compound, space group, functional, V/N [Å³ per atom]
NiCoV2O7, "Cc, monoclinic", r²SCAN+U, 13
AuMoN, "P21/m, monoclinic", r2SCAN meta-GGA, 13